DFT-LDA run on ordered HgSe0.5Te0.5 (P3m1) finished: B_0 = 51 GPa
DFT (PBEsol) run on α-cristobalite SiO2 (P41212) finished: low-frequency dielectric constant = 4.0; vs experiment: static permittivity 3.81 (cristobalite, ceramic, microwave frequency)
r2SCAN meta-GGA run on ordered ReSe0.5Te1.5 (P3m1) finished: DOS within ~0.2 eV of E_F = 0.459 states/eV per atom, degree of spin polarisation around E_F = 65.73 %
MACE-MPA-0+D3(BJ) (machine-learned potential) run on In3GaAs2Bi2 (P-4m2) finished: B_0 = 50 GPa